First-principles data

| crystal | symmetry | system | theory | surface formation energy [J m⁻²] |
|---|---|---|---|---|
| θ-TaN | P6̄m2 | (112̄0) slab, 4.4 Å slab | PET-MAD-S 1.6 (machine-learned potential) | 3.4 |
| Mo₂W₃ | C2/m | (100) slab, 10.6 Å slab | PET-OMAD-S (machine-learned potential) | 3.7 |